Hg3As2I2 (P-1), on the lattice of Hg3Sb2I2 by r²SCAN+D3(BJ) → average distance from each atom to its closest neighbor 2.721 Å, As-site bond length averaged over the 5 nearest neighbours 2.910 Å
ScTiCo4 (F-43m), on the lattice of ScHfCo4 by r²SCAN (remark: doubtful) → average distance from each atom to its closest neighbor 2.536 Å, Ti-site bond length averaged over the 16 nearest neighbours 2.843 Å
AgCd2GaSe4 (I-42m), on the lattice of AgCd2InSe4 by r²SCAN → average distance from each atom to its closest neighbor 2.554 Å, Ga-site bond length averaged over the 4 nearest neighbours 2.459 Å
2H-ScCuO2 (P63/mmc), +2% uniaxial strain along [0001], other dimensions held by r²SCAN → average distance from each atom to its closest neighbor 1.920 Å, shortest O–X distance (X in the first shell) 1.850 Å, maximum first-shell bond length around oxygen 1.850 Å